First-principles data

When an O atom (bonded to 3 Al at 1.79 to 1.94 Å; 6.4 Å from the defect's centre; 2.8 Å into the amorphous Al2O3 from the interface) at an O vacancy with added 2 H (charge 0; 0.2 Å into the Si from the interface) in a stack of Al₂O₃/Si(001) is calculated with HSE06 ΔSCF (remark: atoms' shifts narrowly missed their lab check; one small model of the interface; includes a wider rearrangement of the stack), the O 1s core-level shift (CLS) referenced to the same atom in the defect-free cell is 0.07 eV.
When the reaction Ir(EtCp)(cod)* + H* → Ir(cod)* + EtCpH* on Ir(211) precovered with 5.5 H per nm² (1.82 nm² cell, EtCpH: 1-ethylcyclopentadiene, cod: 1,5-cyclooctadiene) is calculated with harmonic transition-state theory on r2SCAN+rVV10//rev-vdW-DF2 (remark: the same calculation in rev-vdW-DF2 missed its lab check on clean surfaces' barriers; an adsorbate's ring lies on the surface, and has nearly left its metal; the barrier may be far too high, as the path may not begin at the reactant's lowest pose; the barrier may be too low, as DFT didn't follow the whole path; only an estimate, as no saddle converged; may be too fast, as any rise to the separated fragments isn't counted), the log10 of the site-normalized forward rate constant in s⁻¹ at unit coverages, 200 °C is -16.3, the log10 of the site-normalized forward rate constant in s⁻¹ at unit coverages, 300 °C is -10.7 and the log10 of the site-normalized forward rate constant in s⁻¹ at unit coverages, 400 °C is -6.7.
We ran harmonic transition-state theory on optB88-vdW//rev-vdW-DF2 on the reaction Ti(CH3)2Cp2* → Ti(CH3)2(Cp)* + (Cp)* on Si-terminated C54-TiSi2(111) precovered with 13.2 H per nm² (1.82 nm² cell) (remark: the same calculation in rev-vdW-DF2 missed its lab check on clean surfaces' barriers; the surface itself rearranges; the layer rearranges into a lower form than its reference; the layer has a lower arrangement that the search missed; counts from the reactant's rearranged layer; the top may be too high, as its layer is in a higher form than the reactant's; the search may have missed a lower arrangement of the layer; may include a further rebuilding of the surface; a lower path may have been missed; may be too fast, as any rise to the separated fragments isn't counted) and found that its log10 of the rate constant of the forward reaction in s⁻¹ at 200 °C is -7.3, its log10 of the rate constant of the forward reaction in s⁻¹ at 300 °C is -3.8 and its log10 of the rate constant of the forward reaction in s⁻¹ at 400 °C is -1.4.
We ran r2SCAN meta-GGA on a Zn atom (bonded to 4 O; to 5 O without the defect; 2.10 Å from the defect) at an O vacancy (charge +2; the missing O was bonded to 1 In, 1 Ga and 2 Zn; nearest metals Zn at 2.1 Å, Zn at 2.3 Å, In at 2.4 Å, Ga at 2.4 Å and Zn at 3.3 Å) in amorphous mixed oxide of indium, gallium and zinc in the atomic proportions 2:1:3 (remark: not checked against measurements; a learned potential made the glass; without the cell's charged background, about 0.2 eV higher per unit of positive charge; with the core hole its sign may differ) and found that its initial-state Zn 1s core-level binding energy shift relative to the Zn average in the defect-free film is 0.50 eV and its initial-state ΔBE(Zn 1s) vs. the same atom without the defect is 0.85 eV.
We ran r2SCAN meta-GGA on the F-Y pair (F_O–Y_La) in hexagonal La₂O₃ (space group P3̄m1) (charge +1, on the O site with 6 La at 2.73 Å, atom: O with 1 Y at 2.20 Å and 3 La at 2.37 to 2.45 Å, 2.2 Å from the defect) and found that its ground-state Bader charge of O is -1.38 e and its defect-induced change in the Bader charge on oxygen is -0.02 e.
We ran HSE06 (relaxed in HSE06) on interstitial H in amorphous In-Ga-Zn oxide (In:Ga:Zn = 2:2:1) (168-atom sample no. 7) (remark: a learned potential made the glass; the activation energy is too high, to judge by measurements) and found that its long-range diffusion barrier relative to the most stable site, q = +1 is 1.12 eV.
When nitrogen vacancy near the interface of (0001)-oriented GaN with Al₂SiO₅ (0.8 Å into the GaN from interface 2, the N face, (000-1), of GaN against Al2SiO5, at a site bonded to 3 Ga + 1 Si) is calculated with HSE06 hybrid DFT (remark: one site in one model), the total spin magnetisation in charge state 0 is 1 Bohr magnetons, the shortest Ga-Ga distance across the vacancy in charge state 0 is 2.65 Å and the largest atomic Hirshfeld spin population, on Ga, charge state 0 is 0.25 Bohr magnetons.
When layered hexagonal phase of Al₀.₇₅Sc₀.₂₅N with silicon on 6.25% of the cation sites and a compensating cation-vacancy concentration of 2.08% of those sites, constrained to stay flat (clamped to the wurtzite phase's (0001) plane at -2% biaxial strain, one quasi-random Al32Sc12Si3N48 cell) is calculated with DFT-LDA (remark: not checked against measurements), the a-axis lattice parameter is 3.130 Å and the c-axis length is 4.534 Å.
When the gas-phase dissociative electron attachment e⁻ + Fe(dmbd)(CO)3 → Fe(CO)3⁻ + dmbd (dmbd: 2,3-dimethylbutadiene) is calculated with B2GP-PLYP-D3(BJ)//ωB97X-D3(BJ) (remark: not checked against measurements; the double hybrid and the other functionals disagree; a ground state's spin is unsure; spin-contaminated), the thermodynamic energy threshold E_thr at 0 K is 2.32 eV.
We ran r2SCAN+rVV10 on the band of the bend of OH bonded to Si (mixed with the antisymmetric Si-O stretch of O bonded to two Si; the lower in wavenumber of 2 such; one mode per cell) at the reacting site before the step O-H* + O-SiMe2(NMe2)* → (O)2SiMe2* + HNMe2 (earlier: SiMe2(NMe2)2 binds at O-H and loses NMe2 as HNMe2) on amorphous SiO₂ surface model (OH coverage = 4.1 nm⁻²) (1.5 nm² cell) (remark: such values missed their lab check in r2SCAN+rVV10; one small patch, and a learned potential made the glass) and found that its wave number (harmonic) is 1108 cm^-1.
We ran optB88-vdW//rev-vdW-DF2 on the reaction MoO2I2* + Si* → MoO2I* + SiI* on Mo(321) precovered with 5.4 Si per nm² (1.11 nm² cell) (remark: the same calculation in rev-vdW-DF2 missed its lab check on clean surfaces' barriers; it may split as it lands) and found that its activation energy relative to the separately adsorbed reactants is 0.75 eV.
When Co_i in amorphous ZrO₂ (charge +3, Fermi level at mid-gap, mean over cells' lowest sites) is calculated with r2SCAN+rVV10 on r2SCAN geometries (remark: not checked against measurements; a learned potential made the glass), the solution energy referenced to bulk Co is 0.45 eV and the solution energy relative to a free Co atom is -4.44 eV.